First-principles data

Q: What does r2SCAN-D4/SMD//B3LYP-D4 with no outer waters give for the aqueous equilibrium [VF5(H2O)] + F⁻ ⇌ [VF6]⁻ + H2O (remark: the same calculation in ωB97M-V/SMD missed its lab check; the method's mean absolute error on like measurements is 8.8 log units)?
A: The log10 of the stability constant at 25 °C is 25.4.

Q: What does DFT-r2SCAN give for an O atom (bonded to 1 In and 2 Ga; 3.02 Å from the defect) at an O vacancy holding one H (charge +1; as H on metal; the missing O was bonded to 1 In and 2 Ga; nearest metals Ga at 1.8 Å, In at 2.0 Å, Ga at 2.7 Å, Ga at 3.0 Å and In at 3.2 Å) in amorphous indium gallium oxide with an atomic In:Ga ratio of 1:1 (remark: not checked against measurements; a learned potential made the glass; without the cell's charged background, about 0.2 eV higher per unit of positive charge; with the core hole its sign may differ)?
A: The initial-state O 1s core-level binding energy shift relative to the O average in the defect-free film is 0.12 eV and the initial-state O 1s core-level binding energy shift relative to the same atom in the defect-free structure is -0.05 eV.

Task: estimate the HSE06-D3(BJ)//r2SCAN+rVV10 result for the reaction Mg* + 2 HCl(g) + CO(g) → Mg vacancy holding 2 H + MgCl2(CO)(g) at a top Mg atom (originally bonded to 5 O) on bare MgO(100) surface (periodic surface cell, 1.41 nm² in area) (remark: not checked against measurements).
Answer: overall reaction energy, normalized per atom removed 0.83 eV

Q: What does transition-state theory on rev-vdW-DF2//r2SCAN+rVV10 give for the reaction O-H* + Si3H8 → O-SiH(SiH3)2* + H2 on SiOCH, modeled as methylated amorphous SiO$_{2}$ with 2.8 Si-CH$_{3}$ and 1.4 OH per nm² (supercell area 1.45 nm², p$_{gas}$ = 10 Pa) (remark: this method missed its lab check on sticking probabilities; one patch of a glass that a learned potential made; the slab may have a lower form)?
A: The activation energy of the reaction from the adsorbed state, from the local Arrhenius slope at 250 °C is 1.46 eV, the log10[k(250 °C)/s⁻¹] for the adsorbed precursor state reacting is -2.0, the log10 of the back-reaction rate constant in s⁻¹ at 250 °C is -9.7 and the log10 of the fraction of impinging molecules that react at 250 °C is -15.1.

Q: What does transition-state theory on r2SCAN+rVV10 give for the reaction O-H* + MoO2Cl2 → O-MoO2Cl* + HCl at a full inhibitor layer of trimethoxy(propyl)silane (bound by Si(nPr)(OMe)3 + H* → SiC5H13O2* + CH4O; 1.8 per nm²) on TiN(111) capped by 1 ML O in the next-layer N positions, with one in three O bearing H (supercell area 1.62 nm², p$_{gas}$ = 10 Pa) (remark: not checked against measurements; from a constrained structure, not a true saddle; other bonds change too; the adsorbed precursor is ionized, so this holds only at about one per cell; the products lie above the transition state; with estimated vibrations)?
A: The activation energy of the reaction from the adsorbed state, from the local Arrhenius slope at 400 °C is 0.21 eV, the log10(ν / s⁻¹) of the reaction out of the adsorbed state at 400 °C is 12.0 and the log10[k(400 °C)/s⁻¹] for the adsorbed precursor state reacting is 10.4.

Q: What does scalar-relativistic PBE0 give for an isolated pair of neutral Sr and Bi atoms (lowest electronic state found, head-on collision, by centre-of-mass energy) (remark: not checked against measurements)?
A: The turning-point distance for a collision energy of 300 eV is 0.997 angstrom, the turning-point distance for a collision energy of 1000 eV is 0.738 angstrom and the turning-point distance for a collision energy of 3000 eV is 0.534 angstrom.

Task: estimate the rev-vdW-DF2//r2SCAN+rVV10 result for the reaction C11H19O2* + H* → Hthd at a full inhibitor layer of 2,2,6,6-tetramethyl-3,5-heptanedione (enol) (bound by Hthd + OH* → C11H19O2* + H2O; 1.7 per nm²) on amorphous HfO$_{2}$ with 6.7 OH/nm² (1.19 nm² of surface per supercell) (remark: r2SCAN+rVV10 missed its lab check on layers' densities and losses; one patch of a glass that a learned potential made).
Answer: energy barrier 1.21 eV, reaction energy excluding product desorption 0.98 eV, energy change of reaction, with the gaseous product released from the surface 1.81 eV and energy required to desorb the gaseous product 0.83 eV

Task: estimate the PBEsol with a finer k-mesh on r2SCAN+rVV10 geometries result for a short-circuited capacitor of tetragonal P4mm BaTiO$_{3}$(001) with TiN(001) electrodes (17 cation planes thick, ending in BaO, rock-salt TiN strained to fit the film, abrupt single-domain model) (remark: the same calculation in HSE06 missed its lab check; the electrode is strained by up to 6.1%; carriers spilled into the film in r2SCAN+rVV10, so barriers and fields reflect a pinned band edge, not the interface).
Answer: electron barrier Φ$_{e}$ at the interface with negative bound polarization charge -0.49 eV, electron injection barrier at the electrode to which the polarization points 0.07 eV, Φ$_{p}$ (P pointing away from the interface) 2.32 eV and φ$_{Bp}$ at the interface where P points from the film into the electrode 1.76 eV